Simulation summary

With DFT (r2SCAN), we obtain for the Al-rich (1 0 0) antiphase boundary with displacement vector 1/2[1 $\bar{1}$ 1] in CsCl-type IrAl (remark: not checked against measurements) an E$_{APB}$ with the Al chemical potential fixed at its elemental value of 0.675 J/m².